Ru(0001), with a quarter layer of O in hcp hollows (2×2), reacted SiH2I2 (split into HISi (on O and Ru), H (on Ru) and I (on Ru)), coverage 0.99 per nm²; r²SCAN on r²SCAN+rVV10 geometries (remark: other products may be lower); work function with the adsorbate: 4.94 eV
bare Cu(111), intact adsorbed SiCl2, coverage 1.14 per nm²; r²SCAN on r²SCAN+rVV10 geometries (remark: at best metastable, as a reacted form is lower); work function with the adsorbate: 5.07 eV
clean Si-Co-Si trilayer-terminated CoSi<sub>2</sub>(111), intact adsorbed aniline, adsorbate coverage of 0.91 per nm²; r²SCAN on r²SCAN+rVV10 geometries; work function with the adsorbate: 4.09 eV
Mo(110) (clean surface), reacted BuSH (split into C4H9S (on Mo) and H (on Mo)), adsorbate coverage of 0.89 per nm²; r²SCAN on r²SCAN+rVV10 geometries (remark: other products may be lower); work function with the adsorbate: 3.88 eV
bare Ir(111), reacted SiHMe3 (split into C3H9Si (on Ir) and H (on Ir)), coverage 0.98 per nm²; r²SCAN on r²SCAN+rVV10 geometries (remark: other products may be lower); work function with the adsorbate: 5.04 eV
(111) surface of TiN with a full oxygen overlayer where the next nitrogen layer would lie and hydrogen on every third oxygen atom, intact adsorbed AlEt3, adsorbate coverage of 1.08 per nm²; r²SCAN on r²SCAN+rVV10 geometries (remark: an idealized termination); work function with the adsorbate: 4.51 eV
Co(0001) (clean surface), adsorbed product of the step MoF6 → MoF5* + F*, adsorbate coverage of 1.19 per nm²; r²SCAN on r²SCAN+rVV10 geometries (remark: the product may have lower forms); work function with the adsorbate: 6.08 eV
bare Rh(111), adsorbed product of the step HfCl4 → HfCl3* + Cl*, coverage 1.01 per nm²; r²SCAN on r²SCAN+rVV10 geometries (remark: the product may have lower forms); work function with the adsorbate: 5.23 eV
W(110) (clean surface), intact adsorbed NO, adsorbate coverage of 0.88 per nm²; r²SCAN on r²SCAN+rVV10 geometries (remark: at best metastable, as a reacted form is lower); work function with the adsorbate: 5.06 eV
clean C54 TiSi<sub>2</sub>(001) surface, intact adsorbed AlMe2(OiPr), adsorbate coverage of 0.64 per nm²; r²SCAN on r²SCAN+rVV10 geometries (remark: the thin slab distorts; the surface is metastable, as it has a lower form; a bond of the surface opens); work function with the adsorbate: 3.44 eV
bare RuAl(110) surface, reacted XeF2 (split into Xe (on Ru), F (on Al) and F (on Al and Ru)), adsorbate coverage of 1.00 per nm²; r²SCAN on r²SCAN+rVV10 geometries (remark: other products may be lower); work function with the adsorbate: 4.63 eV
bare NiAl(110) surface, intact adsorbed WF6, adsorbate coverage of 1.08 per nm²; r²SCAN on r²SCAN+rVV10 geometries (remark: partly dissociated, with a bond stretched by over 18%; may be in another magnetic state; at best metastable, as a reacted form is lower); work function with the adsorbate: 5.57 eV
clean NiSi(010) surface (indexed in Pnma with b as the shortest axis), reacted O2 (split into 2 × O (on Si)), adsorbate coverage of 0.89 per nm²; r²SCAN on r²SCAN+rVV10 geometries (remark: the thin slab distorts; the surface is metastable, as it has a lower form; other products may be lower); work function with the adsorbate: 5.05 eV